DFT results

MoSi [P4/nmm], neutral H interstitial, 32-atom cell / HSE / density of states within about 0.4 eV of the Fermi level: 0.281 states/eV per atom
In2AsSb [I-42d] / GAM / bulk modulus: 34 GPa
NTi₃ [P6₃22], point defect Tiᵢ[0], supercell size: 24 atoms / HSE / density of states within about 0.4 eV of the Fermi level: 0.482 states/eV per atom
Ga₂YZn₂ [P4/nmm] / GGA-PBEsol / bulk modulus: 88 GPa
Cl₆HgPt [C2/m], 2D slab, layer count 2 / DFT-LDA / calculated band gap: 1.10 eV
Ni7Cu2 [P-62m], (10-10) surface, 11.7 Å film / BEEF-vdW / work function: 5.14 eV
chalcopyrite CdGeP₂, vanadium incorporated on the cadmium sublattice, 10% V doping / HSE / calculated gap between filled and empty levels: 1.131 eV / net spin moment of the cell: 3 μB / largest spin moment on one atom: 2.437 μB
Fe₄Sn₆Y, slab cut parallel to the (001) plane, film thickness ~9 Å, plane indexed on the ordered lattice, Si replacing the outermost Sn atoms / AM05 / net moment: 0.50 μB per atom
CoNi2 [I41/amd] / MEAM (force field) / lowest optical phonon at the zone centre (negative if imaginary): 111.6 cm⁻¹
AuIn₄Ni₂(101̄1) surface [R3̄m], slab thickness = 3.6 Å / HSE12s (remark: doubtful) / density of states within about 0.2 eV of the Fermi level: 0.426 states/eV per atom
CaCu₂Zn₂ [I4/mmm], point defect V_Cu[0] (6-fold site), 30-atom host supercell, chemical potentials taken from the elemental phases / GGA-PBEsol / defect formation energy: 0.49 eV
HfO₈Ti₂W [Cmmm] / PBEsol+DMFT / largest lasting moment of a d shell in the paramagnet: 0.100 μB / largest instantaneous moment of a d shell: 1.148 μB